Computed values

Hf2ZrN4 (space group C2/m) was studied in GLLB-SC, where its calculated energy band gap equals 2.20 eV.